At the rev-vdW-DF2 level, Mo(C6H6)2 on the Si-terminated (110) surface of Mo5Si3 shows a change in zero-point energy upon adsorption of 0.04 eV, an adsorbate net charge from Bader charge analysis of 0.38 e, a Δφ on adsorption at 1.68 nm² per adsorbate of -1.32 eV and a top harmonic vibrational frequency of the adsorbed species of 3098 cm⁻¹.
At the rev-vdW-DF2 level, CH3CH2CH2CH3 on the Al-terminated (10-11) surface of Ni2Al3 shows a change in zero-point energy upon adsorption of -0.01 eV, an adsorbate net charge from Bader charge analysis of -0.10 e, a Δφ on adsorption at 1.21 nm² per adsorbate of -0.24 eV and a top harmonic vibrational frequency of the adsorbed species of 3006 cm⁻¹.